DFT results

[G0W0 from r²SCAN] RhNiGe₄ in No. 123, start: r²SCAN: G0W0 quasiparticle weight at the Fermi level (r2SCAN starting point) = 0.73, band narrowing at E_F from r2SCAN to G0W0 = -1 %, occupied quasiparticle bandwidth from one-shot GW on r2SCAN = 13.39 eV
[G0W0 from r²SCAN] Cu₂MgLa in No. 194, start: r²SCAN: G0W0 quasiparticle weight at the Fermi level (r2SCAN starting point) = 0.70, band narrowing at E_F from r2SCAN to G0W0 = -2 %, occupied quasiparticle bandwidth from one-shot GW on r2SCAN = 6.81 eV
[G0W0 from r²SCAN] SnAg₇ in No. 187, start: r²SCAN: G0W0 quasiparticle weight at the Fermi level (r2SCAN starting point) = 0.76, band narrowing at E_F from r2SCAN to G0W0 = -2 %, occupied quasiparticle bandwidth from one-shot GW on r2SCAN = 7.22 eV
[G0W0 from r²SCAN] Zr₄ScTe₈ in No. 12, start: r²SCAN: G0W0 quasiparticle weight at the Fermi level (r2SCAN starting point) = 0.662, band narrowing at E_F from r2SCAN to G0W0 = -3 %, occupied quasiparticle bandwidth from one-shot GW on r2SCAN = 5.90 eV
[G0W0 from r²SCAN] Pd₆KSe₂ in No. 123, start: r²SCAN: G0W0 quasiparticle weight at the Fermi level (r2SCAN starting point) = 0.64, band narrowing at E_F from r2SCAN to G0W0 = 13 %, occupied quasiparticle bandwidth from one-shot GW on r2SCAN = 6.97 eV
[G0W0 from r²SCAN] C11b PdTi₂, start: r²SCAN: G0W0 quasiparticle weight at the Fermi level (r2SCAN starting point) = 0.67, band narrowing at E_F from r2SCAN to G0W0 = 2 %, occupied quasiparticle bandwidth from one-shot GW on r2SCAN = 7.36 eV
[G0W0 from r²SCAN] Sn₃CuBa₂ in No. 69, start: r²SCAN: G0W0 quasiparticle weight at the Fermi level (r2SCAN starting point) = 0.70, band narrowing at E_F from r2SCAN to G0W0 = 0.00 %, occupied quasiparticle bandwidth from one-shot GW on r2SCAN = 4.25 eV